First-principles data

Formula; Space group; Method; Remark; Onset of direct absorption at 1 per μm [eV]; Calculated onset above band gap [eV]; Onset of direct absorption at 10 per μm [eV]; Direct absorption at 589 nm [per μm]; Efficiency of an ideal solar cell 0.5 μm thick by direct absorption [%]
Cu₂Pr₂O₅; Pbam; r2SCAN shifted to the HSE06 gap; 4f levels left out; 3.34; 0.17; 3.48; 0.00; 1.9
C₁₄H₁₄Cl₂Zr; C2/c; r2SCAN+rVV10 shifted to the HSE06 gap; -; 3.36; 0.08; 3.45; 0.00; 1.6
YTl₃I₆; C2; r2SCAN+rVV10 shifted to the HSE06 gap; -; 3.70; 0.43; 3.80; 0.00; 0.7
IrNiAgF₆; P3̄1c; r2SCAN+U shifted to the HSE06 gap; -; 4.19; 0.30; 4.56; 0.00; 0.0
PbCs₄Cl₆; R3̄c; r2SCAN+rVV10 shifted to the HSE06 gap; -; 5.26; 0.08; 5.46; 0.00; 0.0
CsVF4; P2/c; r2SCAN+U shifted to the HSE06 gap; -; 4.85; 1.22; 4.88; 0.00; 0.1
C20H14ClNO4; P-1; r2SCAN+rVV10 shifted to the HSE06 gap; -; 3.41; 0.04; 3.41; 0.00; 1.6
ordered Cs₁.₅K₀.₅InBr₃; C2/m; r2SCAN+rVV10 shifted to the HSE06 gap; -; 4.04; 0.34; 4.17; 0.00; 0.0